DFT results

DFT (r2SCAN) predicts that tetragonal Ag2CuAl (I-4m2) has a density of states within about 0.2 eV of the Fermi energy of 0.300 states/eV per atom, a ⟨vF⟩ of 10.74 10⁵ m/s, a single-crystal elastic constant C11 of 120.4 GPa, a single-crystal elastic constant C12 of 135.4 GPa, a single-crystal elastic constant C13 of 105.0 GPa and a single-crystal elastic constant C33 of 156.9 GPa.
DFT (r2SCAN) predicts that cubic Sn (Fm-3m) has a density of states within about 0.2 eV of the Fermi energy of 0.507 states/eV per atom, a ⟨vF⟩ of 15.74 10⁵ m/s, an orientationally averaged unscreened plasma frequency of 11.22 eV, a bulk resistivity × MFP, directional mean of 6.457 10⁻¹⁶ Ω m² and an energy relative to the β-Sn phase of 126.6 meV/atom.
DFT (r2SCAN) gives WSi (P-6m2) a density of states within about 0.2 eV of the Fermi energy of 0.301 states/eV per atom, a ⟨vF⟩ of 5.167 10⁵ m/s, an orientationally averaged unscreened plasma frequency of 3.900 eV, an in-plane Drude plasma frequency of 3.556 eV, a Drude plasma frequency for light polarized along c of 4.510 eV and a bulk resistivity × MFP, directional mean of 18.00 10⁻¹⁶ Ω m².
DFT-PBEsol predicts that trigonal AlAg (P3m1) (keeping the AlCu lattice) has a density of states within about 0.2 eV of the Fermi energy of 0.244 states/eV per atom, an orientationally averaged unscreened plasma frequency of 6.560 eV, an in-plane Drude plasma frequency of 6.576 eV, a Drude plasma frequency for light polarized along c of 6.530 eV, a bulk resistivity × MFP, directional mean of 11.36 10⁻¹⁶ Ω m² and a ρ0λ within the basal plane of 11.11 10⁻¹⁶ Ω m².